Simulation summary

At the r2SCAN+rVV10 level, amorphous Ti<sub>0.71</sub>Nb<sub>0.09</sub>Te<sub>0.2</sub>O<sub>2.045</sub> (remark: a learned potential made the glass) shows a mass density of 4.238 g/cm^3, an elastic modulus (E) of 87.0 GPa, a mean coordination of the cations of 5.15, a mean bond distance of 1.934 angstrom and an E<sub>form</sub> of -2.81 eV atom⁻¹.